According to r²SCAN-D4//rev-vdW-DF2, gaseous Ga2(C6H12NO)2(Me)4 in the saturated vapor over solid Ga2(C6H12NO)2(Me)4 (C6H12NO has SMILES CC([O-])=NC(C)(C)C) (molecular crystal, space group P-1, hypothetical packing copied from the Al analogue) (remark: the same calculation in rev-vdW-DF2 missed its lab check on differences between like compounds; melting and decomposition are ignored; this method overstates metal-organics' vapor pressures, on average over tenfold; a free molecule has an imaginary mode) has a mole fraction x at the 1 Torr vapor-pressure temperature of 0.00081.

At the r²SCAN-D4//rev-vdW-DF2 level, gaseous ZnCl2 in the saturated vapor over solid ZnCl2 (layered structure, space group P42/nmc, 2 formula units per primitive cell) (remark: the same calculation in rev-vdW-DF2 missed its lab check on differences between like compounds; melting and decomposition are ignored) shows a mole fraction x at the 1 Torr vapor-pressure temperature of 0.98.

At the r²SCAN-D4//rev-vdW-DF2 level, gaseous CuC9H20N3 in the saturated vapor over solid Cu2(iPr-guan)2 (molecular crystal, C2221, Z = 2 (primitive cell)) (remark: the same calculation in rev-vdW-DF2 missed its lab check on differences between like compounds; melting and decomposition are ignored; this method overstates metal-organics' vapor pressures, on average over tenfold) shows a mole fraction x at the 1 Torr vapor-pressure temperature of 1.5e-24.

At the r²SCAN-D4//rev-vdW-DF2 level, gaseous Ga2Cl4H2 in the saturated vapor over solid Ga2Cl4H2 (molecular crystal, space group C2/c, 2 formula units per primitive cell) (remark: the same calculation in rev-vdW-DF2 missed its lab check on differences between like compounds; melting and decomposition are ignored; a very soft mode may overstate the entropy and pressure) shows a mole fraction x at the 1 Torr vapor-pressure temperature of 1.

At the r²SCAN-D4//rev-vdW-DF2 level, gaseous Rh4F20 in the saturated vapor over solid Rh4F20 (molecular crystal, space group P21/c, Z = 2 in the primitive cell) (remark: the same calculation in rev-vdW-DF2 missed its lab check on differences between like compounds; melting and decomposition are ignored; the crystal's vibrations may need more k-points; a free molecule has an imaginary mode; a free molecule's electronic state is unsure) shows a mole fraction x at the 1 Torr vapor-pressure temperature of 1.

According to rev-vdW-DF2, gaseous ZnC12H29N3O in the saturated vapor over solid Zn2(C10H24N3O)2(Et)2 (C10H24N3O has SMILES CN(C)CC([O-])(CN(C)C)CN(C)C) (molecular crystal, space group P-1, 1 formula unit per primitive cell) (remark: this method missed its lab check on differences between like compounds; melting and decomposition are ignored; this method overstates metal-organics' vapor pressures, on average over tenfold; this functional's sublimation energies depend on the pseudopotentials) has a mole fraction x at the 1 Torr vapor-pressure temperature of 1.

At the rev-vdW-DF2 level, gaseous Al2(NHtBu)2Cl4 in the saturated vapor over solid Al2(NHtBu)2Cl4 (molecular crystal, space group P21/c, Z = 2 in the primitive cell, hypothetical structure based on the Ga analogue) (remark: this method missed its lab check on differences between like compounds; melting and decomposition are ignored; this method overstates metal-organics' vapor pressures, on average over tenfold; a very soft mode may overstate the entropy and pressure; this functional's sublimation energies depend on the pseudopotentials) shows a mole fraction x at the 1 Torr vapor-pressure temperature of 1.

According to PBE0-D4//rev-vdW-DF2, gaseous Nb2Cl10 in the saturated vapor over solid Nb2Cl10 (molecular crystal, space group P21/c, Z = 2 in the primitive cell) (remark: the same calculation in rev-vdW-DF2 missed its lab check on differences between like compounds; melting and decomposition are ignored) has a mole fraction x at the 1 Torr vapor-pressure temperature of 2.3e-05.

At the rev-vdW-DF2 level, gaseous Cu2(iPr-amd)2 in the saturated vapor over solid Cu2(iPr-amd)2 (molecular crystal, space group C2/c, Z = 4 in the primitive cell) (remark: this method missed its lab check on differences between like compounds; melting and decomposition are ignored; this method overstates metal-organics' vapor pressures, on average over tenfold; a very soft mode may overstate the entropy and pressure; this functional's sublimation energies depend on the pseudopotentials) shows a mole fraction x at the 1 Torr vapor-pressure temperature of 1.

At the PBE0-D4//rev-vdW-DF2 level, gaseous Zr2(NMe2)8 in the saturated vapor over solid Zr2(NMe2)8 (molecular crystal, space group C2/c, Z = 2 in the primitive cell, hypothetical structure based on the Hf analogue) (remark: the same calculation in rev-vdW-DF2 missed its lab check on differences between like compounds; melting and decomposition are ignored; this method overstates metal-organics' vapor pressures, on average over tenfold; a very soft mode may overstate the entropy and pressure) shows a mole fraction x at the 1 Torr vapor-pressure temperature of 4e-12.

According to r²SCAN-D4//rev-vdW-DF2, gaseous Be2B4H16 in the saturated vapor over solid Be(BH4)2 (chain structure, space group I41cd, 8 formula units per primitive cell) (remark: the same calculation in rev-vdW-DF2 missed its lab check on differences between like compounds; melting and decomposition are ignored) has a mole fraction x at the 1 Torr vapor-pressure temperature of 0.00051.

According to r²SCAN+rVV10//rev-vdW-DF2, gaseous RhC22H38N4 in the saturated vapor over solid Rh2(C11H19N2)4 (C11H19N2 has SMILES CC(C)(C)c1cc(C(C)(C)C)[n-]n1) (molecular crystal, space group C2/c, Z = 2 in the primitive cell) (remark: the same calculation in rev-vdW-DF2 missed its lab check on differences between like compounds; melting and decomposition are ignored) has a mole fraction x at the 1 Torr vapor-pressure temperature of 4.4e-10.